First-principles data

With HSE06, we obtain for a vacant N site near the interface of Si$_3$N$_4$ on both polar faces of Al$_{0.25}$Ga$_{0.75}$N (3.4 Å into the amorphous Si3N4 from interface 1, the metal face, (0001), of Al0.25Ga0.75N against Si3N4, at a site bonded to 3 Si) (remark: one site in one model; includes a wider rearrangement of the stack; this method missed its lab check) a transition level above valence band of Al0.25Ga0.75N (+1/0) of 2.90 eV, a transition level below conduction band of Al0.25Ga0.75N (+1/0) of 0.82 eV, a transition level above valence band of amorphous Si3N4 (+1/0) of 2.30 eV, a transition level below conduction band of amorphous Si3N4 (+1/0) of 2.14 eV, a transition level above valence band of Al0.25Ga0.75N (0/-1) of 2.97 eV and a transition level below conduction band of Al0.25Ga0.75N (0/-1) of 0.75 eV.